Computed values

- Co8Fe5RuNi2 (Fmm2): HSE12s (remark: doubtful: it includes the strain energy of another functional's geometry) ΔE_mix vs. P-4m2 Co4Fe3Ni and P-4m2 Co4Ru3Ni -66.81 meV/atom